First-principles data

Within r2SCAN+rVV10, an isolated S adatom on the bare NiAl(110) surface is found to have a distance to the nearest Ni atom (at the easiest hop's saddle) of 2.16 Å, a height above the clean surface's outermost atom (at the easiest hop's saddle) of 1.61 Å, a Bader charge (at the easiest hop's saddle) of -1.11 e and a magnitude of its Hirshfeld spin moment (at the easiest hop's saddle) of 0.00 μB.
Ge_1 on Ni(111) was studied in RPBE, where its distance to the nearest Ni atom (at the easiest hop's saddle) equals 2.29 Å, its height above the clean surface's outermost atom (at the easiest hop's saddle) equals 1.85 Å, its Bader charge (at the easiest hop's saddle) equals 0.26 e and its magnitude of its Hirshfeld spin moment (at the easiest hop's saddle) equals 0.11 μB.